Calculated properties

* NiCrN2(110) in I-42d, 7.6 Å thin film: PBEsol surface formation energy 1.54 J/m2
* AlGa2Ru3(010) in Cmmm, 6.3 Å thin film: BLYP (remark: doubtful: it includes the strain energy of another functional's geometry) surface formation energy 1.00 J/m2